First-principles data

crystal & case & functional & remark & log10 of the forward rate constant from the adsorbed state (s⁻¹) at 250 °C \\
\hline
clean tungsten (110) surface & reaction Hf(OtBu)4 → Hf(OtBu)3* + OtBu* (Hf(OtBu)4 = tetrakis(tert-butoxo)hafnium) at a full inhibitor layer of butanal (bound by butanal → C4H7O* + ½ H2; 4.0 per nm²), 1.48 nm² periodic slab, gas held at 10 Pa & transition-state theory on optB88-vdW//r2SCAN+rVV10 & not checked against measurements; from a constrained structure, not a true saddle; with estimated vibrations & -40.6 \\